DFT results

crystal	symmetry	case	method	remark	result	experimental value
Cu1 In1 Se4 Zn2	Fmm2	-	PBE+D3	-	volume 23.8 A^3/atom	-
Al1 In2 O6 Sc1	R3	-	PBE	-	volume 11.8 A^3/atom	-
B2 Br1 La1 O4	P-1	-	MACE-MPA-0 (machine-learned potential)	-	polycrystalline shear modulus in the Voigt-Reuss-Hill approximation 33.37 GPa; polycrystalline Young's modulus (Hill) 85.69 GPa; highest Γ-point phonon frequency of the simulation cell 1406 cm⁻¹; VRH Poisson's ratio 0.284; polycrystalline P-wave velocity 5.041 km/s; aggregate shear-wave velocity V_S 2.770 km/s	-
minium (lead(II,IV) oxide)	-	-	optB86b-vdW	-	m_e* 0.37 m_0	-
As1 Ga4 N3	P-43m	silicon at the gallium position, 1 out of 16	PBEsol	doubtful	total spin moment m_s of the cell 0.219 μ_B; max. atomic spin moment m_s 0.006 μ_B	-
RuNi	-	(101) film, about 8 Å thick ({111} on the underlying cubic axes), with Ag for the outermost Ni	PBE	-	mean nearest-neighbor separation 2.553 Å; thickness between the outermost atoms 8.267 Å; separation between a replacement atom and the closest atom in the rest of the thin film 2.893 Å	-
Al1 As5 Ga5 P1	P3m1	tellurium at the arsenic position (site 4 of 5), 20% Te doping	r2SCAN	doubtful	total spin moment m_s of the cell 0.306 μ_B; max. atomic spin moment m_s 0.051 μ_B	-
copper indium diselenide (CuInSe2)	R3m	(11-20)-oriented surface, 6.2 Å slab	PBE	-	surface energy per unit area 0.28 J m⁻²	-
H3 Na1 Zn1	Pm-3m	-	SCAN	-	volume 9.5 A^3/atom	-
ordered AlP0.75As0.25	Cm	(010)-oriented surface, 9.8 Å slab	MS2	-	ionization potential 5.88 eV	-
PbSn3O4	Pmm2	sheet, 2 layers	PET-OMAD-S+D3(BJ) (machine-learned potential)	-	energy of cleavage 0.88 J m⁻²	-
Cd2 S3 Se4 Te3 Zn8	Pm	-	PBE	doubtful: it includes the strain energy of another functional's geometry	alloy formation enthalpy from the Cm parent compounds CdZn4S3Se2 and CdZn4Te3Se2 9.387 meV atom⁻¹	-
wurtzite indium phosphide	-	(11-20)-oriented surface, 4.2 Å slab	r2SCAN	-	electron affinity 3.50 eV	InP (cubic, F-43m): electron affinity 4.4 eV
titanium nitride (TiN)	-	(110)-oriented surface, 8.9 Å slab	r2SCAN	-	electron work function 2.90 eV	TiN (Fm-3m): work function 4.5 eV
wurtzite zinc sulphide	-	(11-20)-oriented surface, 7.6 Å slab	PBEsol	-	mean nearest-neighbor separation 2.263 Å; film thickness measured between the outermost atomic centers 5.957 Å; shortest interatomic distance d_min 2.238 Å	-
Ge4 Mo3 Si4 W1	P4mm	gallium at the silicon position (next to 3 Ge, 3 Mo, 2 Si and 2 W), 1 out of 8	PBE	-	a-axis lattice constant 4.645 Å; lattice constant c 8.133 Å; doped-site bond distance d_avg, averaged over the 10 nearest neighbours 2.695 Å; change in average atomic volume 0.749 %	-
I1 Li1 Ni1 O6	P312	-	PBE	-	a-axis lattice constant 4.969 Å; lattice constant c 4.825 Å; D_calc 4.644 g/cm^3; mean nearest-neighbor separation 1.936 Å; shortest interatomic distance d_min 1.892 Å	-
ordered GaTe0.5Se0.5	-	neutral antisite selenium on the tellurium sublattice in a sheet, supercell of 36 atoms	HSE06@PBE	doubtful	ionization potential 6.10 eV	-
iron rhodium (FeRh)	-	slab model of the (110) surface, thickness of about 10 Å, with substitution of the outermost Fe by Al	PBEsol	-	magnetic moment per atom 1.28 Bohr magnetons per atom	-
TaNb2P3	P-6m2	neutral P-on-Nb antisite, 24-atom cell	vdW-DF-cx	-	N(E) within ~0.4 eV of E_F 0.374 states/eV per atom	-
corundum-type In2O3	R-3c	(0001) surface, 14.6 Å film	HSE06@PBE	-	ionization potential 7.56 eV	In2O3 (Ia-3): ionisation energy 8.15 eV
Cd2 Hg1 S5 Zn2	R3m	-	Stillinger-Weber (force field)	-	elastic tensor component C44 29.65 GPa; VRH Poisson's ratio 0.304; polycrystalline P-wave velocity 4.885 km/s; aggregate shear-wave velocity V_S 2.592 km/s; Debye temperature from elastic wave velocities 304.5 K	-
NbSi2C3	P3m1	(11-20) surface, 9.4 Å film	RPBE	doubtful: it includes the strain energy of another functional's geometry	surface energy per unit area 1.70 J m⁻²	-
N2 W1 Zr1	P-6m2	(11-20)-oriented surface, 7.3 Å slab	PBE	-	N(E) within ~0.2 eV of E_F 0.315 states/eV per atom	-
Hf1 Ni1 Si4	R-3m	-	PBEsol	-	volume 15.3 A^3/atom	-
hexagonal Laves phase HfCr2	-	(10-10)-oriented surface, 4.3 Å slab	r2SCAN	-	surface energy per unit area 2.80 J m⁻²	-
Pb5 S1 Se2 Te2	R3m	(11-20)-oriented surface, 4.4 Å slab	PBE0	-	calculated energy gap 2.62 eV	-
PtMoSe3Te	P3m1	I substituting for Te, 1 in 4	rev-vdW-DF2	-	N(E) within ~0.4 eV of E_F 0.514 states/eV per atom	-
K3B2Nb3O12	P31m	Cs substituting for K, 1 in 6	PET-MAD-S 1.6 (machine-learned potential)	-	substitution energy 0.41 eV	-
MgCdZnO3	P21/m	-	PBEsol	without LO-TO splitting	top zone-centre optical mode 529 cm⁻¹	-
hexagonal gallium telluride	P63/mmc	-	PBE+D3	-	N(E) within ~0.2 eV of E_F 0.016 states/eV per atom	-
Al3 As2 Ga4 In1 Sb6	Pm	neutral vacancy on the antimony sublattice (site 6 of 6), supercell of 32 atoms	LDA	-	calculated highest occupied to lowest unoccupied eigenvalue gap 0.000 eV	-